First-principles data

Compound & Symmetry & Functional & Remark & Result \\
\hline
Rh2CrGe & I4/mmm & DFT-r2SCAN & - & plasma energy ħω_p 2.47 eV; root-mean-square Fermi velocity 2.89 ×10⁵ m/s; bulk resistivity × electron mean free path 26.8 ×10⁻¹⁶ Ω m²; minimum plasma frequency 2.05 eV; maximum Drude plasma frequency 3.15 eV; product of resistivity and electron mean free path along the most favourable axis 19.5 ×10⁻¹⁶ Ω m² \\
Bi2Te3 & C2/m & r2SCAN+rVV10 shifted to the HSE06 gap & - & calculated absorption onset relative to the band gap 0.36 eV; direct absorption edge (α = 10 μm⁻¹) 1.18 eV; coefficient of direct absorption for 589 nm light 70 per μm; photovoltaic efficiency limit of a 0.5 μm film from direct optical transitions 13.3 % \\
kröhnkite-type Na₂Cd(SO₄)₂·2H₂O & - & DFT-HSE06 & - & calculated VBM–CBM gap 6.15 eV \\
VGaAsO & P4/nmm & DFT-r2SCAN & - & atomic volume 17.8 Å³/atom \\
KNa2MnS4 & I-42m & r2SCAN+rVV10 & - & largest on-site spin moment (sphere-integrated) 1.89 μ_B \\
Cs₃Rb₃ZnF₈ & R3̄m & DFT-r2SCAN & - & avg. Bader vol. (Cs) 34.2 Å3; avg. Bader vol. (Rb) 26.0 Å3; avg. Bader vol. (Zn) 9.2 Å3; avg. Bader vol. (F) 16.7 Å3 \\
RbAgMoO₄ & P2₁/m & DFT-r2SCAN & - & avg. Bader vol. (Rb) 27.3 Å3; avg. Bader vol. (Ag) 21.3 Å3; avg. Bader vol. (Mo) 11.1 Å3; avg. Bader vol. (O) 17.7 Å3 \\
YScPt₂ & Amm2 & DFT-r2SCAN & - & mean Bader charge on yttrium atoms 1.74 e; mean Bader charge on scandium atoms 1.67 e; mean Bader charge on platinum atoms -1.71 e \\
CeNiV2O8 & P-3m1 & r2SCAN+U & - & magnetic moment on the nickel atom 1.70 μ_B \\
tritin tetroxide & P2₁/c & r2SCAN+rVV10 & - & in-plane electron effective mass 0.46 m_0; electron density-of-states effective mass 1.0 m_0; conduction-band effective DOS at 300 K 2.7e+19 cm⁻³; energy offset of the second conduction band from the first 0.52 eV; hole eff. mass 1.6 m_0; m_h* (∥ layers) 1.5 m_0 \\
Ti₆WFe₅ & Immm & DFT-r2SCAN & - & magnetization M 0.26 μB per atom \\
ZnHfN2 & I-42d & DFT-r2SCAN & - & r2SCAN-calculated gap in the absence of spin-orbit effects 2.55 eV \\
CaZr2Zn9 & R-3m & DFT-r2SCAN & - & stiffness coefficient c11 164 GPa; stiffness coefficient c12 60.3 GPa; stiffness coefficient c13 54.0 GPa; stiffness coefficient c33 170 GPa; stiffness coefficient c44 55.9 GPa; stiffness coefficient c14 -1.9 GPa \\
MgRh₄Zn₂Si & P4/mmm & DFT-r2SCAN & metallic, and in good metals electrons carry most of the heat & electronic contribution to the thermal conductivity at 300 K (Wiedemann–Franz law) 160 W/(m·K); bulk/shear modulus ratio 1.99; compressional wave velocity 5.84 km s⁻¹; shear-wave speed c_s 3.20 km s⁻¹; mean sound velocity v_m 3.57 km s⁻¹; θ_D 449 K; minimum lattice thermal conductivity κ_min 1.2 W/(m·K) \\
Ti2MnNiPd2Al2 & P-4m2 & DFT-r2SCAN & - & V_zz at the Ti nucleus -0.81 ×10²¹ V/m²; electric field gradient asymmetry η at the titanium nucleus 0.72; size of the Ti NMR quadrupolar coupling C_Q 4.85 MHz; highest NQR transition frequency for Ti 0.983 MHz; V_zz at the Mn nucleus -0.21 ×10²¹ V/m²; electric field gradient asymmetry η at the manganese nucleus 0.00 \\
ordered Cs₀.₈Rb₀.₂Cl & Immm & r2SCAN+rVV10 & - & avg. Bader vol. (Cs) 39.7 Å3; avg. Bader vol. (Rb) 30.0 Å3; avg. Bader vol. (Cl) 39.7 Å3 \\
Ir₆Ga₃Sn₂B₂ & P6̄2m & DFT-r2SCAN & - & fraction of daylight transmitted by a 10-nm-thick film 32 %; spectral width of the indefinite-permittivity range 0.00 eV; mean imaginary dielectric constant ε₂ due to interband transitions at wavelengths of 800 to 2500 nm 33 \\
SnMoF₆ & P1̄ & r2SCAN+U & - & atomic volume 16.4 Å³/atom \\
AgCuIn2S4 & I-4 & DFT-r2SCAN & - & energy separation between the two highest valence bands 0.00 eV \\
In4AsP3 & P-43m & r2SCAN+rVV10 & - & V_zz at the In nucleus 0.68 ×10²¹ V/m²; electric field gradient asymmetry η at the indium nucleus 0.00; size of the In NMR quadrupolar coupling C_Q 12.7 MHz; highest NQR transition frequency for In 2.12 MHz; V_zz at the As nucleus 0.00 ×10²¹ V/m²; V_zz at the P nucleus 0.60 ×10²¹ V/m² \\
LaRu3B2 & P6/mmm & DFT-r2SCAN & - & distance between the nearest ruthenium and boron atoms 2.21 Å; closest La–La contact distance 3.02 Å \\
ZrGe₂O₆ & C2/c & DFT-r2SCAN & - & hole effective mass along c 2.0 m_0; m*_h,b 3.6 m_0 \\
Li4PdSnO6 & C2 & DFT-r2SCAN & - & calculated min. direct gap (incl. SOC) 2.40 eV \\
MgPd₉Te₂ & P4/mmm & DFT-r2SCAN & - & V_zz at the Mg nucleus 0.20 ×10²¹ V/m²; electric field gradient asymmetry η at the magnesium nucleus 0.00; size of the Mg NMR quadrupolar coupling C_Q 0.976 MHz; highest NQR transition frequency for Mg 0.293 MHz; V_zz at the Te nucleus 6.74 ×10²¹ V/m²; electric field gradient asymmetry η at the tellurium nucleus 0.00 \\